the reaction SiI3OCH(CH3)2* → CH3CH(CH3)O* + SiI3* on Si/Ti-terminated Ti5Si3(0001)
functional: harmonic transition-state theory on optB88-vdW//rev-vdW-DF2
remark: the same calculation in rev-vdW-DF2 missed its lab check on barriers; the program warned about an electronic state; it probably has a faster way to split; further bonds break past the saddle
log10 of the reverse rate constant in s⁻¹ at 300 °C, per site at unit coverages: -9.0
common logarithm of the reaction probability per molecule striking the surface from the gas at 300 °C: 0.0

CH<sub>3</sub>CHCH<sub>2</sub>* → CH<sub>2</sub>CHCH<sub>2</sub>* + H* on Al/Co-terminated CoAl(110) with 6.6 preadsorbed AlCl per nm², 0.91 nm² surface supercell
functional: harmonic transition-state theory on r2SCAN+rVV10//rev-vdW-DF2
remark: the same calculation in rev-vdW-DF2 missed its lab check on clean surfaces' barriers; an adsorbed state may be short-lived; the layer rearranges into a higher form than its reference, and a lower one may exist; the slab's lower magnetic state isn't used
log10 of the reverse rate constant in s⁻¹ at 300 °C, per site at unit coverages: 4.4

reaction Ir(Cp)* + O* → Ir(cyclo[CCHCHCHCH])* + OH* on Ir(111)
functional: harmonic transition-state theory on RPBE//rev-vdW-DF2
remark: an adsorbate's ring lies on the surface, and has nearly left its metal
log10 of the reverse rate constant in s⁻¹ at 300 °C, per site at unit coverages: 9.9

reaction NiCp2* → Ni(cyclo[CCHCHCHCH])(Cp)* + H* on Ni(111)
functional: harmonic transition-state theory on rev-vdW-DF2
remark: this method missed its lab check on barriers; an adsorbate's ring lies on the surface, and has nearly left its metal
log10 of the reverse rate constant in s⁻¹ at 300 °C, per site at unit coverages: -9.0